Computed values

Mo2Ta [Fmmm] by LAK -> density of states within about 0.2 eV of the Fermi level 0.481 states/eV per atom, mean Fermi velocity 7.713 10⁵ m/s
Ti3Pt [Pm-3n] by LDA -> density of states within about 0.2 eV of the Fermi level 1.193 states/eV per atom
MAX-phase CGeTi2, ε_[0001] = +1.5%, uniaxial by LDA (VWN) (remark: doubtful) -> density of states within about 0.2 eV of the Fermi level 0.396 states/eV per atom
CNbV [P3m1] by LDA -> density of states within about 0.2 eV of the Fermi level 0.621 states/eV per atom, mean Fermi velocity 2.343 10⁵ m/s
N3VZr2 [I4/mmm] by LDA (remark: not the ground state) -> density of states within about 0.2 eV of the Fermi level 0.565 states/eV per atom, largest spin moment on one atom 0.000 μB
Ti3AlB [Pm-3m] by PBE -> density of states within about 0.2 eV of the Fermi level 0.612 states/eV per atom
C15 HfZn2 [Fd-3m] by LDA -> density of states within about 0.2 eV of the Fermi level 1.100 states/eV per atom
C2GeW [R3m] by PBEsol -> density of states within about 0.2 eV of the Fermi level 0.338 states/eV per atom, mean Fermi velocity 4.183 10⁵ m/s, shear modulus (Hill average) 91.40 GPa, Young's modulus (Hill average) 238.5 GPa, elastic constant C11 366.9 GPa, elastic constant C12 123.9 GPa
B2 RuAl [Pm-3m], +1.6% uniaxial strain along [110] by PBEsol -> density of states within about 0.2 eV of the Fermi level 0.778 states/eV per atom, mean Fermi velocity 5.635 10⁵ m/s, Drude plasma energy (mean over directions) 7.839 eV, resistivity times mean free path, ρλ (mean over directions) 5.543 10⁻¹⁶ Ω m², energy relative to the unstrained cell 3.208 meV/atom, uniaxial stress, positive in tension 4.780 GPa
ReW [Pm-3m] by optB86b-vdW -> density of states within about 0.2 eV of the Fermi level 0.890 states/eV per atom, Drude plasma energy (mean over directions) 8.490 eV, resistivity times mean free path, ρλ (mean over directions) 4.956 10⁻¹⁶ Ω m²
Si2TaTi [R-3m] by r2SCAN -> density of states within about 0.2 eV of the Fermi level 0.559 states/eV per atom, mean Fermi velocity 4.391 10⁵ m/s, shear modulus (Hill average) 53.41 GPa, Young's modulus (Hill average) 142.1 GPa, elastic constant C11 210.5 GPa, elastic constant C12 85.95 GPa
α-CTa2 [P-3m1], at 3 GPa by PBE -> density of states within about 0.2 eV of the Fermi level 0.232 states/eV per atom, mean Fermi velocity 4.512 10⁵ m/s
AuNi2Si [Fm-3m] by LDA -> density of states within about 0.2 eV of the Fermi level 0.514 states/eV per atom, mean Fermi velocity 6.506 10⁵ m/s
C15 Laves phase TaV2 by r2SCAN -> density of states within about 0.2 eV of the Fermi level 1.296 states/eV per atom, Drude plasma energy (mean over directions) 3.231 eV, resistivity times mean free path, ρλ (mean over directions) 8.742 10⁻¹⁶ Ω m²
CNRuTi [P3m1] by r2SCAN -> density of states within about 0.2 eV of the Fermi level 0.169 states/eV per atom, mean Fermi velocity 5.978 10⁵ m/s, Drude plasma energy (mean over directions) 3.816 eV, Drude plasma energy (in the basal plane) 4.487 eV, Drude plasma energy (along c) 1.847 eV, resistivity times mean free path, ρλ (mean over directions) 23.05 10⁻¹⁶ Ω m²
Al3Ta [P4/mmm] by r2SCAN -> density of states within about 0.2 eV of the Fermi level 0.371 states/eV per atom, mean Fermi velocity 6.469 10⁵ m/s, Drude plasma energy (mean over directions) 6.003 eV, resistivity times mean free path, ρλ (mean over directions) 10.81 10⁻¹⁶ Ω m²
NSi2 [P4_2/mnm] by r2SCAN -> density of states within about 0.2 eV of the Fermi level 0.242 states/eV per atom, Drude plasma energy (mean over directions) 4.952 eV, Drude plasma energy (in the basal plane) 4.016 eV, Drude plasma energy (along c) 6.428 eV, resistivity times mean free path, ρλ (mean over directions) 18.91 10⁻¹⁶ Ω m², resistivity times mean free path, ρλ (in the basal plane) 27.82 10⁻¹⁶ Ω m²
rock-salt ScS [Fm-3m] by r2SCAN -> density of states within about 0.2 eV of the Fermi level 0.516 states/eV per atom, mean Fermi velocity 7.480 10⁵ m/s, Drude plasma energy (mean over directions) 6.685 eV, resistivity times mean free path, ρλ (mean over directions) 8.672 10⁻¹⁶ Ω m²
AlCu [Pm-3m], same cell size and shape as NiAl by PBEsol -> density of states within about 0.2 eV of the Fermi level 0.274 states/eV per atom, mean Fermi velocity 8.618 10⁵ m/s
CaCu5-type Cu5Y [P6/mmm] by LDA -> density of states within about 0.2 eV of the Fermi level 0.523 states/eV per atom
AgIrMoRu [P3m1], same cell size and shape as RuIrAgCu by r2SCAN -> density of states within about 0.2 eV of the Fermi level 0.677 states/eV per atom, mean Fermi velocity 5.207 10⁵ m/s, Drude plasma energy (mean over directions) 6.444 eV, Drude plasma energy (in the basal plane) 7.190 eV, Drude plasma energy (along c) 4.602 eV, resistivity times mean free path, ρλ (mean over directions) 7.455 10⁻¹⁶ Ω m²
Sb2Ti [I4/mcm] by PBEsol (remark: doubtful) -> density of states within about 0.2 eV of the Fermi level 0.270 states/eV per atom
γ-CMo by r2SCAN -> density of states within about 0.2 eV of the Fermi level 0.196 states/eV per atom, mean Fermi velocity 5.790 10⁵ m/s, Drude plasma energy (mean over directions) 4.165 eV, Drude plasma energy (in the basal plane) 4.340 eV, Drude plasma energy (along c) 3.792 eV, resistivity times mean free path, ρλ (mean over directions) 17.28 10⁻¹⁶ Ω m²
AlGaNa [P4/nmm], same cell size and shape as NaAlSi by LDA+SOC -> density of states within about 0.2 eV of the Fermi level 0.383 states/eV per atom